D022 TaAl3 [I4/mmm]
functional: DFT-PBEsol
resistivity times mean free path, ρλ (in the basal plane): 56.78 10⁻¹⁶ Ω m²
resistivity times mean free path, ρλ (along c): 39.76 10⁻¹⁶ Ω m²